Simulation summary

Hf2Fe2RhPdAl2 (space group P-4m2); PBEsol; density of states within about 0.2 eV of the Fermi level 0.481 states/eV per atom; spin polarisation near the Fermi level 3.80 %